Simulation summary

We ran r²SCAN+rVV10 on HgZnBeTe3 (space group Pmn21) and found that its mass per unit volume is 6.51 g cm⁻³, its E_hull (compound itself excluded from the hull) is 25 meV/atom and its cohesive energy of the solid is 2.66 eV atom⁻¹. We ran rev-vdW-DF2 on rhombohedral CaZnPbAs2 (space group R3m) and found that its mass per unit volume is 5.93 g cm⁻³ and its E_hull (compound itself excluded from the hull) is 53 meV/atom. When trigonal Cd3TeS2 (space group P3m1) is calculated with r²SCAN+rVV10, the mass per unit volume is 5.23 g cm⁻³, the E_hull (compound itself excluded from the hull) is 47 meV/atom and the cohesive energy of the solid is 2.74 eV atom⁻¹. When trigonal Hf2TlB3 (space group P-3m1) is calculated with r²SCAN, the mass per unit volume is 12.28 g cm⁻³, the E_hull (compound itself excluded from the hull) is 63 meV/atom, the cohesive energy of the solid is 6.31 eV atom⁻¹ and the N(EF) is 0.36 per eV per atom. We ran r²SCAN on Ru3Zn (space group C2/m) and found that its mass per unit volume is 11.28 g cm⁻³, its E_hull (compound itself excluded from the hull) is 62 meV/atom, its cohesive energy of the solid is 5.09 eV atom⁻¹ and its N(EF) is 0.64 per eV per atom. We ran r²SCAN on orthorhombic RuPt4Ga2 (space group Ibam) and found that its mass per unit volume is 16.11 g cm⁻³, its E_hull (compound itself excluded from the hull) is 163 meV/atom, its cohesive energy of the solid is 5.29 eV atom⁻¹ and its N(EF) is 0.46 per eV per atom. When tetragonal Sc5Ti2Al13 (space group P4/mmm) is calculated with r²SCAN, the mass per unit volume is 3.21 g cm⁻³, the E_hull (compound itself excluded from the hull) is 133 meV/atom, the cohesive energy of the solid is 4.19 eV atom⁻¹ and the N(EF) is 0.46 per eV per atom. When monoclinic Li4Sc3Zr7Ir8Cu3Sn6Sb4 (space group Pm) is calculated with r²SCAN, the mass per unit volume is 9.55 g cm⁻³ and the cohesive energy of the solid is 5.30 eV atom⁻¹. When tetragonal TiCuGe (space group I4/mmm) is calculated with r²SCAN, the mass per unit volume is 7.05 g cm⁻³, the E_hull (compound itself excluded from the hull) is 11 meV/atom, the cohesive energy of the solid is 4.62 eV atom⁻¹ and the N(EF) is 0.58 per eV per atom. We ran r²SCAN on tetragonal Fe5B2As (space group I4/mcm) and found that its mass per unit volume is 7.55 g cm⁻³, its E_hull (compound itself excluded from the hull) is 52 meV/atom, its cohesive energy of the solid is 4.98 eV atom⁻¹ and its N(EF) is 0.43 per eV per atom. When Ba2GaTaO6 (space group P-3m1) is calculated with r²SCAN, the mass per unit volume is 7.61 g cm⁻³, the E_hull (compound itself excluded from the hull) is 15 meV/atom and the cohesive energy of the solid is 6.19 eV atom⁻¹. When tetragonal TiW4 (space group I4/m) is calculated with r²SCAN, the mass per unit volume is 16.43 g cm⁻³, the E_hull (compound itself excluded from the hull) is 21 meV/atom, the cohesive energy of the solid is 7.38 eV atom⁻¹ and the N(EF) is 0.55 per eV per atom. We ran r²SCAN on orthorhombic TiSn3O8 (space group Pmm2) and found that its mass per unit volume is 6.27 g cm⁻³, its E_hull (compound itself excluded from the hull) is 21 meV/atom and its cohesive energy of the solid is 5.31 eV atom⁻¹. We ran LDA on hexagonal Rh3SnGe2 (space group P6/mmm) and found that its mass per unit volume is 9.57 g cm⁻³, its E_hull (compound itself excluded from the hull) is 81 meV/atom and its N(EF) is 0.29 per eV per atom. We ran r²SCAN+rVV10 on tetragonal KBiWMoO8 (space group I-4) and found that its mass per unit volume is 6.50 g cm⁻³ and its cohesive energy of the solid is 5.52 eV atom⁻¹. We ran r²SCAN on rhombohedral LaHf2TaC2N2 (space group R-3m) and found that its mass per unit volume is 11.69 g cm⁻³, its cohesive energy of the solid is 7.51 eV atom⁻¹ and its N(EF) is 0.27 per eV per atom. We ran r²SCAN on tetragonal Ra2CeO4 (space group I4/mmm) and found that its mass per unit volume is 7.81 g cm⁻³, its E_hull (compound itself excluded from the hull) is -7 meV/atom and its cohesive energy of the solid is 5.75 eV atom⁻¹. When monoclinic Co2Sn3Te3 (space group P2_1/c) is calculated with r²SCAN+rVV10, the mass per unit volume is 7.55 g cm⁻³, the E_hull (compound itself excluded from the hull) is 8 meV/atom and the cohesive energy of the solid is 3.72 eV atom⁻¹. Experimentally, CoSn1.5Te1.5 (alloy, trigonal, R-3) has a density of 7.5 g/cm³ (calculated from X-ray cell). We ran r²SCAN on rhombohedral Ba3PbSn4O12 (space group R3m) and found that its mass per unit volume is 7.62 g cm⁻³, its E_hull (compound itself excluded from the hull) is 22 meV/atom and its cohesive energy of the solid is 5.04 eV atom⁻¹. When rhombohedral SbAsI6 (space group R3) is calculated with r²SCAN+rVV10, the mass per unit volume is 5.08 g cm⁻³, the E_hull (compound itself excluded from the hull) is 5 meV/atom and the cohesive energy of the solid is 2.10 eV atom⁻¹. When triclinic Na14Cd3Sb4O20 (space group P1) is calculated with r²SCAN, the mass per unit volume is 4.83 g cm⁻³, the E_hull (compound itself excluded from the hull) is 21 meV/atom and the cohesive energy of the solid is 3.79 eV atom⁻¹. We ran r²SCAN+rVV10 on orthorhombic ZnSbO3F (space group Immm) and found that its mass per unit volume is 6.26 g cm⁻³, its E_hull (compound itself excluded from the hull) is 1 meV/atom and its cohesive energy of the solid is 4.23 eV atom⁻¹. We ran r²SCAN on MnFeAs (space group F-43m) and found that its mass per unit volume is 6.94 g cm⁻³, its E_hull (compound itself excluded from the hull) is 217 meV/atom, its cohesive energy of the solid is 3.67 eV atom⁻¹ and its N(EF) is 0.19 per eV per atom. When monoclinic KLiSi10O21 (space group P2/c) is calculated with r²SCAN+rVV10, the mass per unit volume is 2.56 g cm⁻³, the E_hull (compound itself excluded from the hull) is 44 meV/atom and the cohesive energy of the solid is 6.30 eV atom⁻¹. When cubic zirconium monogermanide (space group Fm-3m) is calculated with r²SCAN, the mass per unit volume is 6.65 g cm⁻³, the cohesive energy of the solid is 5.64 eV atom⁻¹ and the N(EF) is 0.198 per eV per atom. We ran r²SCAN on orthorhombic KLi3Ba2Y2ZrO9 (space group C222_1) and found that its mass per unit volume is 4.84 g cm⁻³, its E_hull (compound itself excluded from the hull) is 32 meV/atom and its cohesive energy of the solid is 5.72 eV atom⁻¹. We ran r²SCAN+rVV10 on monoclinic zirconium titanate (space group P2/c) and found that its mass per unit volume is 4.40 g cm⁻³, its E_hull (compound itself excluded from the hull) is 72 meV/atom and its cohesive energy of the solid is 7.24 eV atom⁻¹. Experimentally, ZrTiO4 (orthorhombic, Pbcn) has a density of 5.15 g/cm³ (theoretical density from unit cell). When Al2Th4N3 (space group P-3m1) is calculated with PBEsol, the mass per unit volume is 9.77 g cm⁻³, the E_hull (compound itself excluded from the hull) is 201 meV/atom and the N(EF) is 0.48 per eV per atom. When tetragonal Rb2NpO4 (space group I4/mmm) is calculated with r²SCAN, the mass per unit volume is 6.02 g cm⁻³, the E_hull (compound itself excluded from the hull) is -122 meV/atom and the cohesive energy of the solid is 5.17 eV atom⁻¹. When Ti6C5Sb (space group P63/mmc) is calculated with r²SCAN, the mass per unit volume is 5.58 g cm⁻³, the E_hull (compound itself excluded from the hull) is 9 meV/atom, the cohesive energy of the solid is 6.63 eV atom⁻¹ and the N(EF) is 0.19 per eV per atom. We ran r²SCAN+rVV10 on Mg20Sb13 (space group C2/m) and found that its mass per unit volume is 3.62 g cm⁻³, its E_hull (compound itself excluded from the hull) is 103 meV/atom, its cohesive energy of the solid is 2.58 eV atom⁻¹ and its N(EF) is 0.19 per eV per atom. We ran r²SCAN on hexagonal LaAl3C3 (space group P-6m2) and found that its mass per unit volume is 4.58 g cm⁻³ and its cohesive energy of the solid is 5.66 eV atom⁻¹.